When a neutral Si vacancy (next to 1 Ge, 4 Si and 5 W) in W3GeSi5 (Fmm2) (27-atom cell) is calculated with DFT-PBE, the density of states N(E) averaged over approximately EF ± 0.4 eV is 0.333 states/eV per atom.